Task: estimate the DFT-PBE result for a neutral O-site vacancy (site 3 of 6) in monoclinic AlGa₃O₆ (Cm) (40-atom cell).
Answer: avg. 1NN radial relaxation around the defect (+ outward, − inward) -0.011 angstrom and largest displacement of a host atom 0.313 angstrom

Task: estimate the DFT-PBE result for a neutral Zr-site vacancy in hexagonal zirconium nitride (P6₃/mmc) (36-atom cell).
Answer: avg. 1NN radial relaxation around the defect (+ outward, − inward) 0.109 angstrom and largest displacement of a host atom 0.112 angstrom

Q: What does DFT-PBE give for a neutral Ru-on-Mn antisite (next to 4 Mn and 4 Si) in inverse Heusler Mn2RuSi (F-43m) (32-atom cell) (remark: doubtful)?
A: The avg. 1NN radial relaxation around the defect (+ outward, − inward) is 0.032 angstrom and the largest displacement of a host atom is 0.040 angstrom.

Q: What does DFT-PBE give for a neutral Ti-site vacancy in orthorhombic O₄TiV (Cmmm) (under +1% of biaxial strain in the (001) plane ({001} on the underlying tetragonal axes), 24-atom cell)?
A: The avg. 1NN radial relaxation around the defect (+ outward, − inward) is 0.204 angstrom and the largest displacement of a host atom is 0.274 angstrom.

Q: What does DFT-r2SCAN give for a neutral In-site vacancy (next to 1 As and 3 Sb) in monoclinic AsIn₅P₂Sb₂ (Cm) (30-atom cell)?
A: The avg. 1NN radial relaxation around the defect (+ outward, − inward) is -0.480 angstrom and the largest displacement of a host atom is 0.553 angstrom.

Q: What does DFT-PBE give for a neutral Se vacancy in trigonal selenium (P3₁21) (under -0.8% of biaxial strain in the (0001) plane, 27-atom cell)?
A: The avg. 1NN radial relaxation around the defect (+ outward, − inward) is -0.049 angstrom and the largest displacement of a host atom is 0.120 angstrom.

Q: What does DFT-r2SCAN give for a neutral Cd-site vacancy in rhombohedral CdPbSeTe (R3m) (28-atom cell)?
A: The avg. 1NN radial relaxation around the defect (+ outward, − inward) is 0.127 angstrom and the largest displacement of a host atom is 0.227 angstrom.

Q: What does DFT (LDA) give for a neutral Ge vacancy in Si3CGe2 (I-4m2) (30-atom cell)?
A: The avg. 1NN radial relaxation around the defect (+ outward, − inward) is -0.381 angstrom and the largest displacement of a host atom is 0.554 angstrom.